1. OH-terminated α-Al2O3(0001) with a bridging OH density of 15.3 nm⁻², ordered monolayer of the aminosilane C16H34F3NSi (O-H* + R-SiMe2(NMe2) → O-SiMe2R* + HNMe2, R = 12,12,12-trifluorododecyl), grafting density 3.41 molecules/nm², 2 per simulation cell: BEEF-vdW on rev-vdW-DF2 geometries (remark: not checked against measurements) average reaction energy per adsorbate (uncoated surface and gas as reference, negative = favourable) 0.37 eV
2. an extra Ni atom in silicon-rich hydrogenated amorphous silicon nitride (SiN:H) with 13% H, charge +1, Fermi level at mid-gap, mean over cells' lowest sites: DD-PBE0 on r2SCAN geometries (remark: not checked against measurements; the glass is a bond-switching model; the glass settled further in some cells) solution energy with a gas-phase Ni atom as reference -2.22 eV
3. 4H-SiC, substitutional Mg on the Si site neighboring a F interstitial, 4H stacking, Q = +1 e, electron spin 1, quasi-cubic (k) Si position, symmetry ≈ Cs: DD-PBE0 on HSE06 geometries net spin magnetization summed over all C sites 1.79 electrons, net spin magnetization summed over all F sites 0.04 electrons, net spin magnetization summed over all Mg sites 0.09 electrons, net spin magnetization summed over all Si sites 0.08 electrons
4. non-crystalline Ga-Zn oxide of metal composition Ga:Zn = 1:5, O atom (neighbours Zn at 1.83 Å (which has 4 O), Zn at 1.90 Å (4 O), Zn at 1.90 Å (4 O); 3.15 Å from the defect) at an O vacancy (charge 0; the missing O was bonded to 4 Zn; nearest metals Zn at 1.4 Å, Zn at 1.9 Å, Zn at 1.9 Å, Ga at 3.3 Å and Zn at 3.5 Å): r2SCAN with half a core hole (remark: such values missed their lab check; a learned potential made the glass) defect-induced shift of the same atom's O K-edge onset -0.15 eV, O K-edge XAS spectral centroid relative to that of the same atom in the absence of the defect 0.03 eV